Calculated properties

compound  symmetry  case  theory  remark  result
NbMoSe4  P-6m2  -1.5% biaxial strain in the (0001) plane  GFN1-xTB (tight binding)  doubtful: it relaxed to a cell whose proportions differ from the given one's by over 8%  cell volume per atom 18.3 Å3/atom
tin silicide SnSi₅  P3̄m1, #164  -  SCAN  -  average DOS within approximately ±0.4 eV of the Fermi level 0.070 states/eV per atom
CoNi2B3  C2/m  at 6 GPa  LDA  -  cell volume per atom 7.4 Å3/atom
ordered Hf₀.₅Zr₀.₅O₂  Pban, #50  -  PBE  -  average electron effective mass 0.87 m0